First-principles data

crystal, space group, theory, incompressibility [GPa]
Ba3Ca3As4P2, "R32, no. 155", HSE06, 43